Simulation summary

compound	space group	case	method	mean nearest-neighbor distance dNN(Se) [Å]	mean nearest-neighbor distance dNN(S) [Å]
PbSeS	P2/m	superlattice with 1/1 periodicity	DFT-HSE06	2.344	2.065